We ran HISS on a (1 0 0)-oriented FrRb4H5 surface (No. 71) (d_slab = 4.2 Å) and found that its VBM depth below vacuum is 4.11 eV.
When Y6Cu6In2Ge (C2/m) is calculated with PBEsol, the formation energy from the elements is -0.43 eV atom⁻¹.
We ran HSE06 on a free-standing 2D crystal of HfZrPtSe6 (No. 8) (1-layer) and found that its electron affinity is 4.52 eV.
When LaYTa2O8 (No. 5) is calculated with PBEsol, the aggregate compressional wave velocity VP is 5.638 km/s, the S-wave velocity of the polycrystalline material is 2.998 km/s and the θD from the mean sound velocity is 426.2 K.
When UNi2P2 (No. 139) is calculated with LDA, the DOS near EF (about ±0.2 eV) is 1.379 states/eV per atom, the degree of spin polarisation around EF is 36.43 % and the maximum atom-resolved spin moment is 1.073 μ_B.
We ran r²SCAN on CdCu2O3 (P2/m) and found that its lattice parameter along the a axis is 3.879 angstrom, its b-axis length is 3.167 angstrom, its c is 6.019 angstrom, its crystal density is 6.821 g/cm3, its mean nearest-neighbour distance is 1.995 angstrom and its mean Cd–neighbor distance (8 nearest neighbors) is 2.485 angstrom.
When As_Te in BeCu2SnTe4 (No. 82) (1 out of 16) is calculated with HSE06, the calculated largest eigenvalue gap in the neighborhood of the Fermi level is 0.551 eV and the calculated energy of the lowest unoccupied state relative to the highest occupied state is 0.000 eV.
We ran HSE06 on a (11-20)-oriented BaGeAs surface (No. 187) (d_slab = 13.7 Å) and found that its DOS near EF (about ±0.2 eV) is 0.198 states/eV per atom.
When a (11-20)-oriented Ba2AuP surface (No. 160) (d_slab = 9.1 Å) is calculated with PBEsol, the VBM depth below vacuum is 2.77 eV.
We ran vdW-DF2 on Pd_Ir in IrAl3 (No. 194) (5.56% Pd-doped) and found that its DOS near EF (about ±0.4 eV) is 0.221 states/eV per atom.
We ran HSE06 on Ti_Sc (next to 4 Pt and 4 Rh) in Sc3Rh2Pt (No. 123) (8.33% Ti-doped) and found that its DOS near EF (about ±0.4 eV) is 0.373 states/eV per atom.
As measured, CdAl2Se4 (I-4) has a = 5.735 Å (tetragonal, chalcopyrite type). When defect chalcopyrite CdAl2Se4 is calculated with r²SCAN, the lattice parameter along the a axis is 5.821 angstrom and the c is 10.76 angstrom.